Computed values

Compound & Theory & Remark & Result \\
\hline
one F atom on free-standing graphene with a six-carbon vacancy (one hexagon) functionalized with 6 H atoms, one per rim carbon & HSE06-D3(BJ) on r2SCAN+rVV10 geometries & r2SCAN+rVV10 missed the one such barrier measured; the top is no saddle, but the path's highest minimum; partly strain, at r2SCAN+rVV10's lattice constant & penetration TS energy referenced to an adatom on the defect-free sheet -1.22 eV \\
single Ta adatom on free-standing monolayer h-BN with one B monovacancy under 6% biaxial tensile strain & r2SCAN+rVV10 & this method missed its lab check & ΔE at the most stable site, relative to an adatom on the defect-free sheet -11.30 eV; energy of the penetration transition state referenced to the adatom on the pristine sheet -11.27 eV \\
one tungsten atom on an unsupported 1H-phase TaS₂ monolayer with one sulfur vacancy on the upper side & RPBE on rev-vdW-DF2 geometries & the same calculation in r2SCAN+rVV10 missed its lab check & ΔE at the most stable site, relative to an adatom on the defect-free sheet 0.05 eV \\
single Br atom on free-standing nanoporous graphene (one hexagon of six C atoms removed, 6 pore-edge atoms substituted by O) & HSE06-D3(BJ) on r2SCAN+rVV10 geometries & r2SCAN+rVV10 missed the one such barrier measured; partly strain, at r2SCAN+rVV10's lattice constant & penetration TS energy referenced to an adatom on the defect-free sheet 1.03 eV \\
one C atom on free-standing graphene with a 55-77 Stone-Wales defect & rev-vdW-DF2 on r2SCAN+rVV10 geometries & barely checked against measurements; bonds of the sheet break open; new bonds form within the sheet & ΔE vs a pristine-sheet adatom (deepest site) -4.91 eV \\